| Compound | Space group | Case | Theory | Remark | Result |
|---|---|---|---|---|---|
| half-Heusler NbCoSb | #216 | under biaxial strain of +1.6% in the (001) plane | PET-OMAD-S (machine-learned potential) | - | elastic strain energy 6.879 meV per atom; mean biaxial stress (tension positive) 3.909 GPa |
| monoclinic TaW2Mo | #10 | +2% uniaxial deformation along [010], cell otherwise fixed | SevenNet-0 (machine-learned potential) | - | elastic strain energy 6.530 meV per atom; tension-positive uniaxial stress 6.237 GPa |
| tetragonal Sr3ZrTi2O9 | #123 | under biaxial strain of +1.5% in the (001) plane | rigid-ion Morse (force field) | - | elastic strain energy 5.826 meV per atom; mean biaxial stress (tension positive) 4.658 GPa |
| ZrAsBr | - | two-dimensional crystal, biaxial in-plane strain ε = +1% | DFT (PBE) | - | elastic strain energy 1.424 meV per atom; avg. in-plane σ2D (tension > 0) 0.594 N/m |
| monoclinic Mg2SiGeO6 | #8 | +2.25% shear, axes [010] and [100] | rigid-ion Morse (force field) | - | elastic strain energy 0.300 meV per atom; shear stress 0.463 GPa |
| trigonal ordered MoS1.25Se0.75 | #156 | under biaxial strain of -2% in the (0001) plane | GFN1-xTB (tight binding) | doubtful: it relaxed to a cell whose proportions differ from the given one's by over 8% | elastic strain energy 8.218 meV per atom; mean biaxial stress (tension positive) -3.644 GPa |
| orthorhombic ordered Sn0.4Si0.1Ge0.5 | #44 | under biaxial strain of -1.5% in the (001) plane | GFN1-xTB (tight binding) | - | elastic strain energy 3.001 meV per atom; mean biaxial stress (tension positive) -1.185 GPa |
| ZrTi2SnS8 | C2/m | -1.5% uniaxial strain along [100] | GFN1-xTB (tight binding) | doubtful: it relaxed to a cell whose proportions differ from the given one's by over 8% | elastic strain energy 0.846 meV per atom; tension-positive uniaxial stress -0.626 GPa |
| rhombohedral YAl3O6 | #146 | +2.4% uniaxial deformation along [0001], cell otherwise fixed | DFT (r2SCAN) | - | elastic strain energy 5.258 meV per atom; tension-positive uniaxial stress 7.676 GPa |
| brookite TiO2 | #61 | +1.8% shear, axes [010] and [001] | GFN1-xTB (tight binding) | - | elastic strain energy 0.597 meV per atom; shear stress 1.103 GPa |
| monoclinic ZnWO4 | - | +4.5% shear, axes [100] and [010] | DFT (PBE) | - | elastic strain energy 1.283 meV per atom; shear stress 0.826 GPa |
| hexagonal ordered In0.5Ga0.5Se | #186 | under biaxial strain of -1% in the (0001) plane | rev-vdW-DF2 | - | elastic strain energy 1.661 meV per atom; mean biaxial stress (tension positive) -0.918 GPa |